Calculated properties

Rh at the Si position (RhSi) in 4H-SiC (4H polytype, charge -1, spin 1, on the hexagonal site of Si, about Cs symmetry, nucleus: Si with 4 C at 1.85 to 1.89 Å, 3.08 Å from the atom with the most spin, mean of 2 alike) was studied in HSE06 hybrid DFT (remark: the ground state is unsure; the isotropic part lacks core polarization), where its A_iso(²⁹Si) equals -8.50 MHz and its axial component b of the ²⁹Si hyperfine tensor (A∥ = a + 2b) equals -0.45 MHz. The Te-Sn pair (TeSi–SnSi) in diamond cubic Si (charge +1, spin 1/2, about C3v symmetry, nucleus: Si with 4 Si at 2.35 to 2.36 Å, 4.49 Å from the atom with the most spin, mean of 3 alike) was studied in PBEsol on HSE06 geometries (remark: probably depends on the cell's size; the isotropic part lacks core polarization), where its A_iso(²⁹Si) equals -16.3 MHz and its axial component b of the ²⁹Si hyperfine tensor (A∥ = a + 2b) equals -0.07 MHz. Within DD-PBE0 on HSE06 geometries, the Zr-Ga pair (ZrSi–GaSi) in quartz (SiO2) (space group P3221) (charge 0, spin 1/2, about C1 symmetry, nucleus: Si with 4 O at 1.61 to 1.63 Å, 3.21 Å from the atom with the most spin) (remark: HSE06, which gave the structure, may spread the hole too far; the isotropic part lacks core polarization) is found to have an A_iso(²⁹Si) of 0.37 MHz and an axial component b of the ²⁹Si hyperfine tensor (A∥ = a + 2b) of -0.44 MHz.